Calculated properties

crystal, case, method, remark, result
N on O's site in amorphous InGaZnO4 of low density (4.75 g/cm³), "at an O site originally bonded to Ga at 1.80 Å, Zn at 1.91 Å, Zn at 2.10 Å", hybrid DFT (HSE06), "a learned potential made the glass; not checked against measurements, and a related check on crystals missed; a single hole may be bound too weakly; one site in one model", donor ionization energy (+/0) 1.43 eV; (0/−) defect level below the bottom of the conduction band 0.54 eV; (+/0) defect level above the top of the valence band 1.27 eV; acceptor ionization energy (0/−) 2.17 eV
fluorine substituting for oxygen in amorphous indium gallium oxide with In:Ga = 1:5, "on a threefold-coordinated O site with Ga neighbors at 1.84, 1.90 and 1.98 Å in the pristine host", DD-PBE0, a learned potential made the glass; not checked against measurements; one site in one model, (+/−) defect level below the bottom of the conduction band -0.31 eV
peroxide defect formed by hole self-trapping (charge state +2) in a-Ga2O3, averaged over sites at the valence band maximum, DD-PBE0, "a learned potential made the glass; not checked against measurements, and a related check on crystals missed", (2+/0) defect level below the bottom of the conduction band 2.97 eV; (2+/0) defect level above the top of the valence band 1.86 eV
interstitial oxygen in amorphous indium gallium zinc oxide (In:Ga:Zn = 10:1:1), "site optimized at q = 0 to a peroxide unit, with In neighbors 2.18 and 2.26 Å from one O and 2.16 and 2.22 Å from the other", DFT (r2SCAN), "a learned potential made the glass; not checked against measurements, and a related check on crystals missed; the RPA puts such levels lower in energy; one site in one model", (0/2−) defect level below the bottom of the conduction band 0.43 eV
N on O's site in amorphous In-Ga-Zn oxide (In:Ga:Zn = 2:1:3), "at an O site originally bonded to In at 2.10 Å, In at 2.10 Å, Zn at 2.17 Å, In at 2.26 Å", DD-PBE0, "a learned potential made the glass; not checked against measurements, and a related check on crystals missed; a single hole may be bound too weakly; one site in one model", donor ionization energy (+/0) 0.86 eV; (0/−) defect level below the bottom of the conduction band 0.81 eV; (+/0) defect level above the top of the valence band 2.19 eV; acceptor ionization energy (0/−) 2.24 eV
fluorine substituting for oxygen in amorphous indium zinc oxide with In:Zn = 1:5, "on a fourfold-coordinated O site with Zn (2.02, 2.04, 2.05 Å) and In (2.30 Å) neighbors in the pristine host", hybrid DFT (HSE06), "a learned potential made the glass; not checked against measurements; one site in one model; the ion has left its site, so it's more like an interstitial near a neutral vacancy", (+/−) defect level below the bottom of the conduction band -0.72 eV
interstitial H in amorphous In-Ga-Zn oxide (In:Ga:Zn = 3:1:1), 168-atom sample no. 1, DFT (r2SCAN), a learned potential made the glass; not checked against measurements; the RPA puts such levels lower in energy, "thermodynamic transition level (+1/-1) below EC (most favorable site per charge state, only hydride configurations at q = -1) -1.25 eV; +1/-1 transition level depth below the conduction band edge, from the global-minimum site of each charge state -0.87 eV"
single Cl-for-O substitution in an amorphous oxide with cation composition In:Ga:Zn = 2:1:1, "on a fourfold-coordinated O site with In neighbors at 2.10, 2.17, 2.19 and 2.38 Å in the defect-free host", hybrid DFT (HSE06), a learned potential made the glass; not checked against measurements; one site in one model, (+/−) defect level below the bottom of the conduction band -0.15 eV
single N-for-O substitution in an amorphous oxide with cation composition In:Ga:Zn = 1:1:2, O site with Zn–O bonds of 1.98 and 2.13 Å and In–O bonds of 2.11 and 2.21 Å before substitution, HSE06 (relaxed in HSE06), "a learned potential made the glass; not checked against measurements, and a related check on crystals missed; the RPA puts such levels lower in energy; one site in one model", (+/−) defect level below the bottom of the conduction band 0.90 eV
O interstitial in amorphous In-Ga-O (In:Ga = 2:1), "site that forms a peroxide in charge state 0, with O–In bond lengths of 2.12 and 2.19 Å for one O and 2.22, 2.25 and 2.35 Å for the other", hybrid DFT (HSE06), "a learned potential made the glass; not checked against measurements, and a related check on crystals missed; a single hole may be bound too weakly; one site in one model", (0/−) defect level below the bottom of the conduction band 0.04 eV; (−/2−) defect level below the bottom of the conduction band 1.44 eV; acceptor ionization energy (0/−) 2.49 eV; (−/2−) defect level above the top of the valence band 1.09 eV
H interstitial in amorphous In-Ga-O (In:Ga = 3:1), "structure 7, 180 atoms per cell", hybrid DFT (HSE06), a learned potential made the glass; not checked against measurements; the RPA puts such levels lower in energy, "thermodynamic transition level (+1/-1) below EC (most favorable site per charge state, only hydride configurations at q = -1) -1.16 eV; +1/-1 transition level depth below the conduction band edge, from the global-minimum site of each charge state -0.91 eV"
interstitial oxygen in amorphous indium gallium zinc oxide (In:Ga:Zn = 1:4:1), "at a site where it rests at charge 0 as a peroxide ion, with O bonded to Ga at 1.89 Å, In at 2.11 Å, and O bonded to Ga at 1.94 Å, Zn at 2.10 Å", hybrid DFT (HSE06), "a learned potential made the glass; not checked against measurements, and a related check on crystals missed; a single hole may be bound too weakly; one site in one model", (0/−) defect level below the bottom of the conduction band 1.20 eV; (−/2−) defect level below the bottom of the conduction band 1.43 eV; acceptor ionization energy (0/−) 1.78 eV; (−/2−) defect level above the top of the valence band 1.55 eV
nitrogen substituting for oxygen in amorphous gallium zinc oxide with Ga:Zn = 1:1, O site originally coordinated by two Ga at 1.83 and 1.88 Å and one Zn at 1.99 Å, HISS, "a learned potential made the glass; not checked against measurements, and a related check on crystals missed; one site in one model", (+/−) defect level below the bottom of the conduction band 1.73 eV; (+/−) defect level above the top of the valence band 2.18 eV
neighbouring Sb_B + V_N pair in unsupported monolayer h-BN, -, dielectric-dependent range-separated hybrid r²SCAN, the conduction band edge is a weakly bound state; such values missed their lab check, donor ionization energy (+/0) 4.97 eV; (0/−) defect level below the bottom of the conduction band 2.76 eV
H interstitial in amorphous Ga-Zn-O (Ga:Zn = 1:5), average over sites, HSE06 (relaxed in HSE06), "a learned potential made the glass; not checked against measurements; the RPA puts such levels lower in energy; some of its traps are shallow in r2SCAN, and may ionise in a larger cell", "(+/−) defect level below the bottom of the conduction band -0.44 eV; (+1/-1) charge transition level below the conduction band minimum, after any downhill hop in each charge state -0.43 eV"
interstitial oxygen in amorphous indium gallium zinc oxide (In:Ga:Zn = 3:2:1), "at a site where it rests at charge 0 as a peroxide ion, with O bonded to Ga at 1.93 Å, In at 2.28 Å, and O bonded to In at 2.25 Å", hybrid DFT (HSE06), "a learned potential made the glass; not checked against measurements, and a related check on crystals missed; a single hole may be bound too weakly; one site in one model; a lower form of another sort isn't counted", (−/2−) defect level below the bottom of the conduction band 1.69 eV; (−/2−) defect level above the top of the valence band 0.81 eV